Calculated properties

formula  system  functional  remark  ΔE_vac (P+ surface minus P− surface) [eV]
free-standing (001) slab of polar orthorhombic (Pca21) HfO2 with 6 cation layers  polarization along c, per 26 Å² cell: 1 H2O on each side, 1 H⁺ removed from the positive side and added to the negative side  HSE06 on r²SCAN+rVV10 geometries  not checked against measurements; sensitive to the arrangement of H  1.29